Calculated properties

monoclinic TiZr2HfS2O6 (space group C2, no. 5) was studied in hybrid DFT (HSE06), where its average distance from O to its 3 nearest neighbors equals 2.157 Å and its average distance from S to its 3 nearest neighbors equals 2.491 Å.

monoclinic Ni5O8 (space group C2/m, no. 12) was studied in DFT (r2SCAN) (remark: not the ground state), where its average distance from O to its 3 nearest neighbors equals 1.881 Å.

Within hybrid DFT (HSE06), monoclinic ZrLi2Na2S2O2 (space group C2/m, no. 12) is found to have an average distance from O to its 3 nearest neighbors of 2.083 Å and an average distance from S to its 3 nearest neighbors of 2.317 Å.